TaWS2Se2 [P3m1] by r2SCAN+rVV10 => average DOS within approximately ±0.4 eV of the Fermi level 0.351 states/eV per atom